Mn$_3$Fe$_3$Ga$_2$ [P-4m2] by r2SCAN → density ρ 7.50 g/cm3, formation energy ΔE$_{cp}$ relative to the most competing phases 47 meV per atom, energy of cohesion 3.77 eV per atom, density of states at the Fermi level 0.48 per eV per atom
Mn$_2$FeB$_2$(201) surface [P4/mbm] by r2SCAN → E$_{vac}$ − E$_F$ 4.6 eV
Ca$_5$Rh$_{19}$P$_{12}$ [P-62m] by r2SCAN → bulk modulus B 185 GPa
wurtz-kesterite Li$_2$ZnSnS$_4$ by r2SCAN → density ρ 3.16 g/cm3, formation energy ΔE$_{cp}$ relative to the most competing phases -18 meV per atom, energy of cohesion 3.52 eV per atom [measured: Li2ZnSnS4 (phase not stated): density = 3.173 g/cm³ (calculated from X-ray cell)]
C$_{17}$H$_{17}$O$_2$N [P-1] by r²SCAN+D4 → bulk modulus B 9 GPa
Ag$_2$PdO$_2$ [Immm] by r2SCAN → net magnetization 0.0 μB per atom
Rb$_2$AsS$_3$ [P2$_1$/c] by r2SCAN → density ρ 2.64 g/cm3, formation energy ΔE$_{cp}$ relative to the most competing phases 70 meV per atom, energy of cohesion 3.10 eV per atom
Cu3NiCr8S16 [R3m], (10-14) surface by r2SCAN → surface energy per unit area 0.7 J/m^2